DFT results

We ran CCSD(T)//PBE0-D3(BJ) on the gas-phase reaction AlH2(OiPr) → AlH3 + Me2CO (remark: not checked against measurements) and found that its reaction enthalpy at 298 K is 190.1 kJ mol⁻¹.